{"formula": "In₃Te₂S", "sg": "#139", "case": "P = 3 GPa", "xc": "LDA", "average DOS within approximately ±0.2 eV of the Fermi level [states/eV per atom]": 0.418}
{"formula": "GeBi₂I₂", "sg": "#166", "case": "ε_biax = +2.4% in the (0001) plane", "xc": "r2SCAN+rVV10", "remark": "doubtful", "average DOS within approximately ±0.2 eV of the Fermi level [states/eV per atom]": 0.036}
{"formula": "MoZr₃N₄", "sg": "#65", "xc": "PBE+rVV10L", "average DOS within approximately ±0.2 eV of the Fermi level [states/eV per atom]": 0.315}
{"formula": "Al₃Pt₂", "sg": "#164", "case": "P = 5 GPa", "xc": "GGA-PBE", "average DOS within approximately ±0.2 eV of the Fermi level [states/eV per atom]": 0.170}
{"formula": "ordered Hf₀.₅Ti₀.₅SeTe", "case": "nanosheet, +1% in-plane biaxial strain", "xc": "GGA-PBE", "remark": "doubtful", "average DOS within approximately ±0.2 eV of the Fermi level [states/eV per atom]": 0.280}
{"formula": "MgCu2-type lanthanum dialuminide", "xc": "GGA-PBEsol", "average DOS within approximately ±0.2 eV of the Fermi level [states/eV per atom]": 0.630}
{"formula": "Ir₃Mo", "sg": "#194", "xc": "GGA-PBE", "remark": "doubtful", "average DOS within approximately ±0.2 eV of the Fermi level [states/eV per atom]": 0.691}
{"formula": "CoFeAs₂", "sg": "#31", "case": "ε_biax = +1.2% in the (001) plane", "xc": "GGA-PBE", "remark": "doubtful", "average DOS within approximately ±0.2 eV of the Fermi level [states/eV per atom]": 0.366}
{"formula": "SnGeO2S2", "sg": "Cmmm", "xc": "PBE+D3", "remark": "doubtful", "average DOS within approximately ±0.2 eV of the Fermi level [states/eV per atom]": 0.157}
{"formula": "SnAuZnLi", "sg": "#216", "case": "P = 6 GPa", "xc": "LDA", "average DOS within approximately ±0.2 eV of the Fermi level [states/eV per atom]": 0.203, "mean magnitude of the group velocity on the Fermi surface [10⁵ m/s]": 11.07}
{"formula": "PdAu3Sn", "sg": "P3m1", "case": "-2.25% biaxial strain in the (0001) plane, other dimensions held", "xc": "revTPSS", "average DOS within approximately ±0.2 eV of the Fermi level [states/eV per atom]": 0.418}
{"formula": "GaAuMg", "sg": "#189", "case": "ε_biax = -2% in the (11-20) plane", "xc": "r²SCAN", "average DOS within approximately ±0.2 eV of the Fermi level [states/eV per atom]": 0.272, "E_strain [meV per atom]": 6.016, "mean biaxial stress (tension positive) [GPa]": -2.624}
{"formula": "HfTaN2", "sg": "P-6m2", "xc": "SCAN", "average DOS within approximately ±0.2 eV of the Fermi level [states/eV per atom]": 0.305, "mean magnitude of the group velocity on the Fermi surface [10⁵ m/s]": 5.144}
{"formula": "Ru2AsS", "sg": "Pmm2", "case": "at 15 GPa", "xc": "LDA", "average DOS within approximately ±0.2 eV of the Fermi level [states/eV per atom]": 0.518, "mean magnitude of the group velocity on the Fermi surface [10⁵ m/s]": 3.863}
{"formula": "NbWS4", "case": "sheet, +2.4% biaxial strain in its plane", "xc": "GGA-PBEsol", "average DOS within approximately ±0.2 eV of the Fermi level [states/eV per atom]": 0.400, "E_strain [meV per atom]": 18.00, "mean normal membrane stress (tension positive) [N/m]": 3.768}
{"formula": "SnNi₂", "sg": "#194", "case": "P = 10 GPa", "xc": "vdW-DF-cx", "average DOS within approximately ±0.2 eV of the Fermi level [states/eV per atom]": 0.590}
{"formula": "AgSb2Au", "sg": "Cmmm", "case": "at 1.5 GPa", "xc": "r2SCAN+D3(BJ)", "average DOS within approximately ±0.2 eV of the Fermi level [states/eV per atom]": 0.363, "mean magnitude of the group velocity on the Fermi surface [10⁵ m/s]": 12.91}
{"formula": "CoCuSeTe", "sg": "#160", "xc": "GGA-PBEsol", "average DOS within approximately ±0.2 eV of the Fermi level [states/eV per atom]": 0.651, "mean magnitude of the group velocity on the Fermi surface [10⁵ m/s]": 3.872}
{"formula": "PbGe", "sg": "#216", "xc": "rSCAN", "average DOS within approximately ±0.2 eV of the Fermi level [states/eV per atom]": 0.147}
{"formula": "Sn₂InCu₃Ag₂", "sg": "#6", "case": "ε_biax = -2% in the (100) plane", "xc": "GGA-PBE", "average DOS within approximately ±0.2 eV of the Fermi level [states/eV per atom]": 0.362, "E_strain [meV per atom]": 3.982, "mean biaxial stress (tension positive) [GPa]": -1.558}
{"formula": "VMoTe₄", "sg": "#187", "case": "ε_biax = +1.5% in the (0001) plane", "xc": "GGA-PBE", "average DOS within approximately ±0.2 eV of the Fermi level [states/eV per atom]": 0.265, "spin polarization near E_F [%]": -41.13, "maximum local spin moment [μB]": 0.850}
{"formula": "SiGa", "sg": "#119", "xc": "GGA-PBE", "average DOS within approximately ±0.2 eV of the Fermi level [states/eV per atom]": 0.454, "mean magnitude of the group velocity on the Fermi surface [10⁵ m/s]": 11.11}
{"formula": "ZrW2", "sg": "Fd-3m", "case": "-2.4% biaxial strain in the (001) plane", "xc": "PW91+SOC", "average DOS within approximately ±0.2 eV of the Fermi level [states/eV per atom]": 0.533}
{"formula": "CuLi₂N", "sg": "#156", "xc": "GGA-PBE", "average DOS within approximately ±0.2 eV of the Fermi level [states/eV per atom]": 0.100}
{"formula": "W2GeSi3", "sg": "Amm2", "case": "+2% uniaxial strain along [100]", "xc": "AM05", "remark": "doubtful: the k-mesh, or the interpolation on it, may be too coarse", "average DOS within approximately ±0.2 eV of the Fermi level [states/eV per atom]": 0.124}
{"formula": "RuTiLa₂O₆", "sg": "#123", "case": "P = 2 GPa", "xc": "r²SCAN", "average DOS within approximately ±0.2 eV of the Fermi level [states/eV per atom]": 0.258}
{"formula": "ZrTaCl6", "sg": "Fm-3m", "xc": "GGA-PBE", "average DOS within approximately ±0.2 eV of the Fermi level [states/eV per atom]": 0.531, "Hill-averaged shear modulus G_H [GPa]": 26.24, "Young's modulus (Voigt–Reuss–Hill average) [GPa]": 68.41, "c11 [GPa]": 140.7, "c12 [GPa]": 16.85, "c44 [GPa]": 13.48}
{"formula": "MoHfN₂", "sg": "#123", "xc": "GGA-PBEsol", "average DOS within approximately ±0.2 eV of the Fermi level [states/eV per atom]": 0.623, "mean magnitude of the group velocity on the Fermi surface [10⁵ m/s]": 5.110}
{"formula": "MoTa₂N₃", "sg": "#187", "xc": "WC", "average DOS within approximately ±0.2 eV of the Fermi level [states/eV per atom]": 0.386}
{"formula": "C54 titanium digermanide", "sg": "#70", "xc": "r²SCAN", "average DOS within approximately ±0.2 eV of the Fermi level [states/eV per atom]": 0.333}
{"formula": "GeSiCSn", "sg": "#25", "xc": "PBE+D3", "average DOS within approximately ±0.2 eV of the Fermi level [states/eV per atom]": 0.286, "mean magnitude of the group velocity on the Fermi surface [10⁵ m/s]": 8.200}
{"formula": "Bi₂GaTl", "sg": "#123", "case": "uniaxially strained by +1.6% along [100], zero transverse strain", "xc": "GGA-PBEsol", "average DOS within approximately ±0.2 eV of the Fermi level [states/eV per atom]": 0.455, "E_strain [meV per atom]": 0.960, "tension-positive uniaxial stress [GPa]": 0.772}